Simulation summary

- TiNi3Si8 in R-3m: MACE-MPA-0 (machine-learned potential) bulk modulus B0 142 GPa
- LuScMn2Ru2Si4 in C222: r2SCAN meta-GGA bulk modulus B0 152 GPa
- MgSnN2 in I-42d: DFT (PBEsol) bulk modulus B0 129 GPa
- MnFe5Co2 in Cmm2: MACE-MPA-0 (machine-learned potential) bulk modulus B0 168 GPa
- Na2LaYTe3S in Pm: DFT (PBEsol) bulk modulus B0 29 GPa
- BeZnGe2As4 in I-4: DFT (PBEsol) bulk modulus B0 72 GPa
- BaPdGa in P6_3/mmc: vdW-DF2 bulk modulus B0 38 GPa
- Sc4Cu3Ag3 in Amm2: DFT (PBEsol) bulk modulus B0 102 GPa